Computed values

Task: estimate the r²SCAN result for glassy GeTeSeS (atomic ratio Ge:Te:Se:S = 44:18:7:31) (remark: a learned potential made the glass).
Answer: static dielectric constant 16.528

Q: What does r²SCAN give for amorphous Al42P26Si23Ti9 oxide (remark: a learned potential made the glass)?
A: The static dielectric constant is 5.278.

Q: What does r²SCAN give for glassy Ge19.7Ti13.7O66.7 (remark: a learned potential made the glass)?
A: The static dielectric constant is 10.463.

Q: What does r²SCAN give for glassy Sn26.7Ga4.2In3.8O65.3 (remark: a learned potential made the glass)?
A: The static dielectric constant is 14.020.

Task: estimate the r²SCAN result for glassy Si25.3Zr8O66.7 (remark: a learned potential made the glass).
Answer: static dielectric constant 6.119

Q: What does r²SCAN give for amorphous Si73Ca27 oxynitride with 59% N (remark: a learned potential made the glass)?
A: The static dielectric constant is 9.228.

Q: What does r²SCAN give for glassy GeAsSe (atomic ratio Ge:As:Se = 5:31:64) (remark: a learned potential made the glass)?
A: The static dielectric constant is 11.320.

Q: What does r²SCAN give for glassy Sn19.2Ga9.4In7.6O63.8 (remark: a learned potential made the glass)?
A: The static dielectric constant is 14.548.

Task: estimate the r²SCAN result for glassy Al20.6Si19.8O37.5N22 (remark: a learned potential made the glass).
Answer: static dielectric constant 7.405

Task: estimate the r²SCAN result for glassy La29.4Sr13.2O57.4 (remark: a learned potential made the glass).
Answer: static dielectric constant 21.943

Task: estimate the r²SCAN result for amorphous Si71H24B5 at 1.995 g/cm³ (remark: a learned potential made the glass).
Answer: static dielectric constant 14.137

Task: estimate the r²SCAN result for glassy Ga22.6Sn10.8Ge3.7O62.9 (remark: a learned potential made the glass).
Answer: static dielectric constant 12.176

Task: estimate the r²SCAN result for glassy Zr26.4Y5.6La2.8O65.3 (remark: a learned potential made the glass).
Answer: static dielectric constant 22.001

Q: What does r²SCAN give for glassy GeSiSe (atomic ratio Ge:Si:Se = 46:17:37) (remark: a learned potential made the glass)?
A: The static dielectric constant is 17.719.

Q: What does r²SCAN give for glassy GeSe (atomic ratio Ge:Se = 47:53) (remark: a learned potential made the glass)?
A: The static dielectric constant is 20.154.

Q: What does r²SCAN give for glassy Sn22.5Si9.2Zn2.4O65.9 (remark: a learned potential made the glass)?
A: The static dielectric constant is 10.802.

Q: What does r²SCAN give for glassy Ti9.1La8.8Nb6.4Te9.4O66.3 (remark: a learned potential made the glass)?
A: The static dielectric constant is 23.307.

Q: What does r²SCAN give for glassy Zr22.3Hf4.8Mg4.5Ta2.7O65.6 (remark: a learned potential made the glass)?
A: The static dielectric constant is 22.634.

Task: estimate the r²SCAN result for glassy Hf20.1Ti6.2Si3.9Ta2.6O67.1 (remark: a learned potential made the glass).
Answer: static dielectric constant 15.921

Q: What does r²SCAN give for glassy Hf23.1Zr4.9Nb4.6O67.4 (remark: a learned potential made the glass)?
A: The static dielectric constant is 21.746.

Task: estimate the r²SCAN result for amorphous Hf57Al43 oxynitride with 18% N (remark: a learned potential made the glass).
Answer: static dielectric constant 15.863

Task: estimate the r²SCAN result for glassy Si26.3Ti7O66.7 (remark: a learned potential made the glass).
Answer: static dielectric constant 5.056

Q: What does r²SCAN give for glassy Hf21.9Ba17.2O60.9 (remark: a learned potential made the glass)?
A: The static dielectric constant is 15.174.

Task: estimate the r²SCAN result for amorphous SnO2 (remark: a learned potential made the glass).
Answer: static dielectric constant 14.85 and electronic dielectric constant 4.44

Q: What does r²SCAN give for glassy Ba13.3Hf12.3Ta10.5O64 (remark: a learned potential made the glass)?
A: The static dielectric constant is 15.548.

Q: What does r²SCAN give for glassy Zr23Si8.3Hf2O66.7 (remark: a learned potential made the glass)?
A: The static dielectric constant is 17.726.

Q: What does r²SCAN give for glassy (Al<sub>2</sub>O<sub>3</sub>)<sub>0.578</sub>(B<sub>2</sub>O<sub>3</sub>)<sub>0.147</sub>(GeO<sub>2</sub>)<sub>0.276</sub> (remark: a learned potential made the glass)?
A: The static dielectric constant is 8.343.

Task: estimate the r²SCAN result for amorphous As26Se74 (remark: a learned potential made the glass).
Answer: static dielectric constant 9.550

Q: What does r²SCAN give for amorphous Hf85Al15 oxynitride with 35% N (remark: a learned potential made the glass)?
A: The static dielectric constant is 21.639.

Q: What does r²SCAN give for glassy Al20.5B15.1P3.1O61.2 (remark: a learned potential made the glass)?
A: The static dielectric constant is 5.936.

Task: estimate the r²SCAN result for glassy Si21.4B14.3O64.3 (remark: a learned potential made the glass).
Answer: static dielectric constant 3.634

Task: estimate the r²SCAN result for glassy Si26.2Al14.7O28.4N30.7 (remark: a learned potential made the glass).
Answer: static dielectric constant 7.676